First-principles data

When Sr3Ca5Mn4Fe4O24 in Cm is calculated with r2SCAN+U, the magnetisation is 0.59 T and the spin polarisation at Fermi level is 98 %.

We ran r2SCAN+rVV10 shifted to the HSE06 gap on C7H12Cl3NO4S in P-1 and found that its refractive index at long wavelengths is 1.67, its electronic permittivity is 2.79, its refractive index at 589 nm is 1.69, its birefringence at long wavelengths is 0.089, its birefringence at 589 nm is 0.098 and its Abbe number is 41.